DFT results

surface reaction Rh(CH2CHCH2)(CO)2* + O* ⟶ Rh(CO)2* + CH2CH(CH2)O* on the Rh(100) slab | harmonic transition-state theory on optB88-vdW//rev-vdW-DF2 (remark: the same calculation in rev-vdW-DF2 missed its lab check on barriers; the saddle is only one stage's, and another may be higher; a much lower path may exist; DFT didn't follow the whole path) | log10 of the forward rate constant in s⁻¹ (200 °C, per site at unit coverages) 0.0 | log10 of the forward rate constant in s⁻¹ (300 °C, per site at unit coverages) 2.2 | log10 of the forward rate constant in s⁻¹ (400 °C, per site at unit coverages) 3.8 | log10 of the backward rate constant in s⁻¹ (300 °C, per site at unit coverages) 4.9